Computed values

compound, symmetry, case, theory, result
tetragonal Ag5TlSe, P4/nmm, -, r2SCAN meta-GGA, intrinsic resistivity at 300 K 14.9 μΩ-cm
rhombohedral Tl3TaSe2, R3m, -, "r2SCAN+rVV10, from the optical spectrum", conduction-electron plasma energy 5.04 eV
stannite Cu2HgSiTe4, I-42m, -, HSEsol, net magnetization 0.00 μ_B/atom
monoclinic KNi2CoO6, C2/m, temperature: 300, Boltzmann equation in r2SCAN+U, "directionally averaged κL at 300 K (BTE, r2SCAN+U) 36.36 W/m-K; lattice thermal conductivity along the least conductive direction at 300 K (r2SCAN+U) 2.06 W/m-K; r2SCAN+U anisotropy ratio (max/min) of the lattice thermal conductivity at 300 K 27.4; r2SCAN+U average phonon linewidth-to-frequency ratio at 300 K 0.7 %; relative contribution of phonon coherences to the lattice thermal conductivity at 300 K (BTE, r2SCAN+U) 1.66 %"